Computed values

HfGeO4 in I41/amd; a calculation of effective masses (r2SCAN on HSE06's structure, without spin-orbit coupling); mean hole mass: 2.63 mₑ; density-of-states mass of the electrons: 0.49 mₑ; electron mass in the lightest direction: 0.40 mₑ; electron mass in the heaviest direction: 0.56 mₑ; electrons' distance to the next band at their edge: 1.41 eV; density-of-states mass of the holes: 4.25 mₑ